First-principles data

compound	symmetry	case	method	remark	result
short-circuited TiN(111)/Al0.67Sc0.33N(0001)/TiN(111) capacitor with a wurtzite film and Ti-terminated electrodes	-	8 cation planes thick, ordered alloy with zigzag chains of the rarer cation, rock-salt TiN strained to fit the film, single domain, with Ga in place of all the outermost cations at its top interface, polarized away from the top interface	PBEsol on r²SCAN+rVV10 geometries	the same calculation in HSE06 missed its lab check; the electrode is strained by up to 5.6%; an interface reacted; carriers spilled into the film in r2SCAN+rVV10, so barriers and fields reflect a pinned band edge, not the interface	n-type SBH (polarization away from the interface) -0.75 eV; electron barrier Φe at the interface with positive bound polarization charge 1.63 eV; hole Schottky barrier height with polarization pointing away from the interface 3.86 eV; hole barrier Φh at the interface with positive bound polarization charge 1.48 eV
amorphous Ga-Zn oxide (Ga:Zn = 1:2)	-	O atom (bonded to 1 Ga and 3 Zn; 3.24 Å from the defect) at an O vacancy (charge 0; the missing O was bonded to 2 Ga and 2 Zn; nearest metals Ga at 1.5 Å, Zn at 1.5 Å, Ga at 1.9 Å, Zn at 2.9 Å and Ga at 3.5 Å)	HSE06 on r²SCAN geometries	such values missed their lab check; a learned potential made the glass	electric quadrupole coupling constant C_Q of the O-17 nucleus 2.92 MHz
bixbyite In2O3	Ia-3	Zn-Ga pair (Zn(In)–Ga(In)), charge 0, spin 1/2, on the In site with 6 O at a mean 2.18 Å and the In site with 6 O at a mean 2.19 Å, about C1 symmetry, nucleus: In with 6 O at 2.13 to 2.27 Å, 4.83 Å from the atom with the most spin	hybrid DFT (HSE06)	a lower, rearranged state exists; the isotropic part lacks core polarization	¹¹⁵In isotropic hyperfine constant -27.4 MHz; axial component of the ¹¹⁵In hyperfine tensor, (A∥ − a_iso)/2 1.15 MHz
CH3CH2CH2* → CH3CHCH2* + H* on Ir(100)	-	-	harmonic transition-state theory on r²SCAN+rVV10//rev-vdW-DF2	the same calculation in rev-vdW-DF2 missed its lab check on barriers	log10 k_fwd (s⁻¹) at 200 °C 11.6; log10 k_fwd (s⁻¹) at 300 °C 11.8; log10 k_fwd (s⁻¹) at 400 °C 11.9; 300 °C reverse rate constant per site at unit coverages, log10(k/s⁻¹) 4.6
bulk InAs (F-43m) in which 3.12% of the arsenic sites are occupied by phosphorus (impurity density 5.6×10²⁰ cm⁻³)	-	periodic doping, neutral charge state, lattice vectors held at pristine r2SCAN+rVV10 values, SOC off	TASK on r²SCAN geometries	not checked against measurements	cell volume times rms matrix element of the dopant potential between conduction states separated by 0.90 Å⁻¹ and lying 1.27 eV from the band edge 19 eV Å³
Ge-I	-	vacancy-P pair (V(Ge)–P(Ge)), total magnetic moment 1 μB for q = -2 and 0 μB for q = -3	DD-r²SCAN + one-dimensional multiphonon theory with HSE06 coupling	less sure for a partly filled level; other routes probably dominate; such values missed their lab check badly, and real capture can be far faster	σn(T = 300 K) for direct multiphonon capture of an electron at a defect of charge -2 6.2e-17 cm²
oxygen-deficient monoclinic HfO2 (P21/c) with Y at a cation fraction of 6.25%, compensating vacancies at 1.56% of the oxygen positions and plane-by-plane dopant filling of contiguous cation planes normal to the polar cell's b axis	-	no applied stress or strain, modeled with a Hf30Y2O63 cell	r²SCAN+rVV10	-	⟨ε^S⟩, static relative permittivity 17.2; lowest principal static κ at fixed strain 14.3; middle eigenvalue of the static dielectric tensor at fixed strain 18.0; highest principal component of the static clamped-strain permittivity 19.2
bixbyite Y2O3	-	Ti-on-Y substitution, charge 0, spin 1/2, on the Y site with 6 O at a mean 2.28 Å, about S6 symmetry, nucleus: Ti with 6 O at 2.14 to 2.16 Å, part of the defect and with the most spin	DD-PBE0 on HSE06 geometries	transition-metal guests' couplings missed their lab check; the orbital term is left out, and may be large	A_dip(⁴⁷Ti) (A∥ = A_iso + 2A_dip) -16.6 MHz